Simulation summary

With r2SCAN on HSE06 geometries, we obtain for Sr_Ga in hexagonal gallium nitride (charge +1, spin 1, about Cs symmetry, nucleus: Ga with 4 N at 1.93 to 1.95 Å, 3.33 Å from the atom with the most spin, mean of 2 alike) an e²qQ/h for ⁶⁹Ga of -4.00 MHz and a Voronoi spin population of the atom of -0.002 electrons.